Calculated properties

Within optB88-vdW, ordered Zr<sub>0.5</sub>Ti<sub>0.5</sub>TaSi<sub>1.5</sub>Ge<sub>0.5</sub> (space group Pm) (superlattice period 1 + 1) is found to have a calculated band gap of 0.00 eV.
Within GGA-PBEsol, ordered In<sub>0.5</sub>Al<sub>0.5</sub>Sb<sub>0.5</sub>As<sub>0.5</sub> (space group P3m1) (superlattice period 3 + 3) is found to have a volume of 28.6 Å³ per atom.
Within MACE-MPA-0 (machine-learned potential), AlGaNP (space group Pm) (3 + 3 superlattice) is found to have a formation energy of -0.50 eV per atom.
Within LAK, MgPtTlSi (space group P6<sub>3</sub>mc) is found to have a calculated band gap of 0.00 eV.
ordered Al<sub>0.5</sub>Ga<sub>0.5</sub>As<sub>0.5</sub>P<sub>0.5</sub> (space group Pmm2) (superlattice period 2 + 2) was studied in GFN1-xTB (tight binding), where its volume equals 22.2 Å³ per atom.
An isolated sheet of TaSSe (parallel bilayer, Se-on-Ta stacking) was studied in DFT-LDA (remark: doubtful), where its work function equals 5.98 eV.
MnNiAs (space group Pmm2) was studied in GGA-PBEsol, where its volume equals 12.6 Å³ per atom.
Within r2SCAN+D3(BJ), a sheet of GaCBr (remark: doubtful) is found to have a density of states within about 0.2 eV of the Fermi level of 0.125 states/eV per atom.
An isolated sheet of tungsten diselenide was studied in r2SCAN meta-GGA, where its calculated band gap equals 1.74 eV.
Within MACE-MPA-0 (machine-learned potential), Hf2SnSiO8 (space group I-4m2) is found to have a volume of 12.3 Å³ per atom.
tetragonal Ta<sub>2</sub>ScLaO<sub>8</sub> (space group I-4, No. 82) was studied in GGA-PBEsol, where its density equals 7.623 g/cm³, its mean distance to the nearest neighbour equals 1.962 Å, its lattice constant a equals 5.196 Å, its lattice constant c equals 10.87 Å and its mean distance from Ta to its 4 nearest neighbours equals 1.888 Å.
Within PBE+D3(BJ), Zn2PI (space group P3m1) is found to have a lattice constant a of 4.041 Å, a lattice constant c of 7.126 Å, a density of 4.756 g/cm³, a mean distance to the nearest neighbour of 2.407 Å and a mean distance from I to its 3 nearest neighbours of 2.776 Å.